Calculated properties

| Crystal | Space group | Theory | S$_{a}$ (undoped, 900 K) [uV/K] | Seebeck coefficient S$_{c}$ of the undoped material at 900 K [uV/K] |
|---|---|---|---|---|
| MgHgZn$_{2}$Se$_{4}$ | I$\bar{4}$2m | r2SCAN + SOC | -552 | -560 |